Calculated properties

first intermediate in the aqueous cleavage of the Ge-O bond of Ge(OH)2F-OSiH3 (a cluster model of SiGe's oxide) by HF2⁻, 3 further explicit waters, etchant at 1 mol/L, associative path; at this point: adduct; B3LYP-D4/C-PCM; Ge–O(leaving group) distance 1.787 Å